Simulation summary

AgAl (space group #166) / LDA (remark: doubtful) / mean carrier speed at the Fermi energy: 8.609 10⁵ m/s
TiFe (space group #221), in the TiRu lattice / PBEsol / mean carrier speed at the Fermi energy: 3.720 10⁵ m/s / largest on-site spin moment: 0.000 Bohr magnetons
RhAl3 (space group #221) / PW91 (remark: doubtful) / mean carrier speed at the Fermi energy: 5.722 10⁵ m/s
α-Ta2C (space group P-3m1), +3% uniaxial strain along [0001], other dimensions held / r2SCAN (remark: doubtful) / mean carrier speed at the Fermi energy: 4.285 10⁵ m/s
α-NiS (space group #194) / PBE (remark: doubtful) / mean carrier speed at the Fermi energy: 3.426 10⁵ m/s
PdAg (space group P4/mmm), on the lattice of PdZn / rVV10 / mean carrier speed at the Fermi energy: 5.063 10⁵ m/s / Drude ħω_p (rms average over x, y and z): 6.345 eV / Drude ħω_p (ab-plane component): 6.493 eV / ħω_p,c: 6.039 eV / orientation-averaged ρλ product: 10.49 10⁻¹⁶ Ω m² / basal-plane ρλ: 9.541 10⁻¹⁶ Ω m²
NiCu2Ag (space group #123), in the NiCu2Zn lattice / PBEsol (remark: doubtful) / mean carrier speed at the Fermi energy: 5.389 10⁵ m/s
L12 Ni3Ge, at 4 GPa / PBEsol / mean carrier speed at the Fermi energy: 1.666 10⁵ m/s / Drude ħω_p (rms average over x, y and z): 1.809 eV / orientation-averaged ρλ product: 25.00 10⁻¹⁶ Ω m²
ZrNbMo2 (space group #225) / r2SCAN / mean carrier speed at the Fermi energy: 5.428 10⁵ m/s / isotropic shear modulus μ (Hill approximation): 32.55 GPa / modulus of elasticity (Hill average): 92.27 GPa / elastic stiffness constant C11: 285.1 GPa / elastic stiffness constant C12: 136.8 GPa / elastic stiffness constant C44: 17.37 GPa
α-Hf, under +3% shear between [0001] and [11-20] / PBEsol (remark: doubtful) / mean carrier speed at the Fermi energy: 3.571 10⁵ m/s
L12 Au3Pd (space group #221) / PBE / mean carrier speed at the Fermi energy: 9.190 10⁵ m/s
LaIn3 (space group Pm-3m) / PBEsol (remark: doubtful) / mean carrier speed at the Fermi energy: 6.764 10⁵ m/s
ScAl3 (space group Pm-3m), on the lattice of RhAl3 / PBEsol (remark: doubtful) / mean carrier speed at the Fermi energy: 8.616 10⁵ m/s
hcp Mg, (10-10) plane strained biaxially by +3% / PBE (remark: doubtful) / mean carrier speed at the Fermi energy: 9.870 10⁵ m/s / strain energy: 4.476 meV per atom
B2 RuAl (space group Pm-3m) / PBEsol (remark: doubtful) / mean carrier speed at the Fermi energy: 5.591 10⁵ m/s
L12 LaPd3 / AM05 / mean carrier speed at the Fermi energy: 7.246 10⁵ m/s